DFT results

We ran MVS on AgMnInSe₃ in P1 and found that its maximum local spin moment is 4.337 Bohr magnetons.

We ran hybrid DFT (HSE06) on Hf₂CrIn in P4/mmm (+2.4% uniaxial strain along [100], other dimensions held) (remark: doubtful: differences from other cells or methods may come from unequal k-meshes, smearings or other settings) and found that its lowest optical-branch frequency at the BZ center (negative for an imaginary mode) is 75.13 cm-1.

We ran DFT (r2SCAN) on Y3PdGa2 in P4/mmm and found that its theoretical density is 6.354 g/cm3, its mean NN distance is 3.064 Å, its unit-cell parameter a is 3.546 Å, its unit-cell edge length c is 10.65 Å and its mean Ga-site bond distance (CN = 14) is 3.288 Å.

We ran DFT-LDA on delafossite YCuO2 in R-3m and found that its V/N is 14.7 A^3/atom.